DFT results

Task: estimate the BEEF-vdW result for CrAlH6 (R-3, #148).
Answer: formation energy 0.2 eV/atom

Task: estimate the AM05 result for CoNi3Cu2 (P2/m) (remark: doubtful: it includes the strain energy of another functional's geometry).
Answer: formation energy 0.1 eV/atom